Calculated properties

r²SCAN run on Pt₃In₈Ga in Pm-3m, neutral Ga_Pt defect, relative to the pure elements, supercell of 24 atoms finished: E_form = 1.85 eV
WC run on RhTaO₄ in P2/c, neutral Cuᵢ defect, relative to the pure elements, supercell of 48 atoms (remark: doubtful: it includes the strain energy of another functional's geometry) finished: E_form = 3.16 eV